DFT results

Compound, System, Method, Remark, Result
bare TiN(100) surface, "reaction C4H10O3P* + H2O → BuPO3H2 + OH* at a full inhibitor layer of butylphosphonic acid (bound by BuPO3H2 → PC4H10O3* + ½ H2; 5.6 per nm²), 1.78 nm² cell, gas at 10 Pa", transition-state theory on optB88-vdW//r²SCAN+rVV10, r2SCAN+rVV10 missed its lab check on layers' densities and losses; a higher saddle may lie on the way; its electronic state is in doubt, "Arrhenius E_a of the reaction from the adsorbed state at 250 °C 1.72 eV; log k (base 10, k in s⁻¹) for the surface reaction from the adsorbed state at 250 °C -6.6"
bare Ru(0001), "reaction Hf(NMe2)4 → C8H23HfN4* + H* (by C-H scission; Hf(NMe2)4 = tetrakis(dimethylamido)hafnium) at a full inhibitor layer of pentanenitrile (bound by BuCN → C5H8N* + ½ H2; 2.5 per nm²), 1.57 nm² cell, gas at 10 Pa", transition-state theory on rev-vdW-DF2//r²SCAN+rVV10, not checked against measurements; with estimated vibrations, "Arrhenius E_a of the reaction from the adsorbed state at 250 °C 0.40 eV; log k (base 10, k in s⁻¹) for the surface reaction from the adsorbed state at 250 °C 4.7; log k_b (base 10, backward reaction, s⁻¹) at 250 °C 9.0; decadic logarithm of the reaction probability per incident molecule at 250 °C -8.9"
α-cristobalite SiO2(101) with 4.9 Si-H per nm², "reaction Mo(PhEt)2 → Mo(PhEt)* + PhEt (Mo(PhEt)2 = bis(ethylbenzene)molybdenum), 1.63 nm² cell, gas at 10 Pa", transition-state theory on rev-vdW-DF2//r²SCAN+rVV10, "this method missed its lab check on sticking probabilities; a lower path may exist; from a constrained structure, not a true saddle; with estimated vibrations", "Arrhenius E_a of the reaction from the adsorbed state at 250 °C 2.58 eV; log k (base 10, k in s⁻¹) for the surface reaction from the adsorbed state at 250 °C -11.0; decadic logarithm of the reaction probability per incident molecule at 250 °C -24.9"
amorphous HfO2 surface bearing 6.7 OH groups per nm², "reaction O-[C6H12BO2]* + HfCl4 → O-HfCl3* + [C6H12BO2]Cl at a full inhibitor layer of pinacolborane (bound by HBpin + H* → BC6H12O2* + H2; 3.3 per nm²), 1.19 nm² cell, gas at 10 Pa", transition-state theory on HSE06-D3(BJ)//r²SCAN+rVV10, "not checked against measurements; a surface atom is drawn up, over an unknown barrier; an unconfirmed saddle; includes a rearrangement of the surface; one patch of a glass that a learned potential made; other bonds change too; the top may be a constrained point on the way into the layer; with estimated vibrations", "Arrhenius E_a of the reaction from the adsorbed state at 250 °C 1.54 eV; log k (base 10, k in s⁻¹) for the surface reaction from the adsorbed state at 250 °C -3.4; log k_b (base 10, backward reaction, s⁻¹) at 250 °C 1.3; decadic logarithm of the reaction probability per incident molecule at 250 °C -16.0"
bare Cu(111) surface, "reaction [C2H4S2]H* + HfCl4 → [C2H4S2]HfCl3* + HCl at a full inhibitor layer of 1,2-ethanedithiol (bound by ethanedithiol → C2H5S2* + ½ H2; 6.1 per nm²), less one molecule per cell,, 1.48 nm² cell, gas at 10 Pa", transition-state theory on optB88-vdW//r²SCAN+rVV10, "not checked against measurements; from a constrained structure, not a true saddle; the products lie above the transition state; the reference layer relaxed to a lower form; with estimated vibrations", "Arrhenius E_a of the reaction from the adsorbed state at 250 °C 0.93 eV; log k (base 10, k in s⁻¹) for the surface reaction from the adsorbed state at 250 °C 4.1; decadic logarithm of the reaction probability per incident molecule at 250 °C -3.5"
bare W(110) surface, "reaction [C4H9S]* + HfCp2Me2 → Me* + [C4H9S]Hf(C5H5)2Me (HfCp2Me2 = bis(cyclopentadienyl)dimethylhafnium) at a full inhibitor layer of butanethiol (bound by BuSH → C4H9S* + ½ H2; 6.1 per nm²), 1.48 nm² cell, gas at 10 Pa", transition-state theory on r²SCAN+rVV10, "not checked against measurements; from a constrained structure, not a true saddle; with estimated vibrations", "Arrhenius E_a of the reaction from the adsorbed state at 250 °C 8.05 eV; log₁₀ of the Arrhenius prefactor for the surface reaction starting from the adsorbed state, in s⁻¹, at 250 °C 10.0; log k (base 10, k in s⁻¹) for the surface reaction from the adsorbed state at 250 °C -67.6; decadic logarithm of the reaction probability per incident molecule at 250 °C -82.2"